First-principles data

With r2SCAN+SOC, we obtain for a (010) slab of Ba2CN2I2 (C2/m, #12) (7.1 Å slab) a CBM depth below vacuum of 1.44 eV.
With r2SCAN, we obtain for the (100) surface of PdZn3 (I4/mmm) (5.7 Å film) a workfunction of 4.37 eV.